compound; symmetry; system; functional; remark; result
PtZn7; Fm-3m, No. 225; -; rev-vdW-DF2; doubtful: it includes the strain energy of another functional's geometry; ΔH_f -0.14 eV atom⁻¹
Sc3PdO; I4/mcm, No. 140; (100) surface plane, t_film = 6.0 Å; DFT-r2SCAN; -; "mean NN distance 2.276 Å; distance between the top and bottom atomic planes of the slab 5.086 Å; shortest interatomic distance 2.123 Å"